DFT results

CoWP (111) in Pnma, without spin polarization | r²SCAN | surface energy 2.16 J m⁻²